amorphous In-Ga oxide (In:Ga = 1:2), O atom (bonded to 1 In and 3 Ga; 3.62 Å from the defect) at an O vacancy holding one H (charge -1; as H on metal; the missing O was bonded to 2 Ga; nearest metals Ga at 1.4 Å, Ga at 1.7 Å, Ga at 2.6 Å, In at 2.9 Å and In at 3.5 Å)
functional: r2SCAN meta-GGA
remark: not checked against measurements; a learned potential made the glass; metals trap two of the electrons, and in HSE06 such forms are almost never as stable as charge +1; without the cell's charged background, about 0.2 eV higher per unit of positive charge; with the core hole its sign may differ
initial-state O 1s binding-energy shift (relative to its element's mean in the defect-free film): 0.55 eV
initial-state O 1s binding-energy shift (relative to the same atom without the defect): -0.16 eV